Computed values

| compound | space group | system | expt. | method | remark | γ_surf [J m⁻²] |
|---|---|---|---|---|---|---|
| Ga6O14Sr5(0 0 1) slab | Cmc21 | - | - | DFT-r2SCAN | - | 1.16 |
| Ga3N20O56Pt(2 0 -1) slab | C2 | - | - | r2SCAN+rVV10 | - | 0.19 |
| WC-type NV(11-22) slab | P-6m2 | - | - | DFT-PBEsol | - | 3.51 |
| As8CuO32Sr3Zr4(1 0 1) slab | P1 | - | - | DFT-PBEsol | may be polar | 0.52 |
| kesterite Cu2S4SnZn(1 2 3) slab | - | - | - | DFT-r2SCAN | may be polar | 0.55 |
| MgOY3(1 0 0) slab | Pm-3m | - | - | DFT-r2SCAN | - | 1.08 |
| Be3Pd(0 0 1) slab | I4/mmm | - | - | DFT-r2SCAN | - | 2.13 |
| In3Ir2(10-10) slab | P-3m1 | - | - | DFT-r2SCAN | - | 1.21 |
| Ru3Si | P4/mmm | (001) surface | - | DFT-r2SCAN | - | 2.52 |
| AuCu3-type In3Sc(1 1 0) slab | Pm-3m | - | - | DFT-r2SCAN | - | 0.76 |
| FeTa2S6 | P-31m | (0001) surface | - | r2SCAN+rVV10 | - | 0.19 |
| HScSn(11-20) slab | P-6m2 | - | - | DFT-r2SCAN | - | 0.96 |
| HfOs2Sc(1 1 0) slab | Fm-3m | - | - | DFT-r2SCAN | - | 2.60 |
| Fe6Ge5(1 0 0) slab | C2/m | - | - | DFT-r2SCAN | perhaps lowered by a distortion | 1.24 |
| SeZn(3 3 1) slab | Fm-3m | - | SeZn (F-43m): surface energy = 0.6 J/m² ((110) face, fracture energy, fracture experiments) | DFT-r2SCAN | perhaps lowered by a distortion | 0.25 |
| N4Sr4Zr(0 1 1) slab | P-1 | - | - | DFT-r2SCAN | - | 0.86 |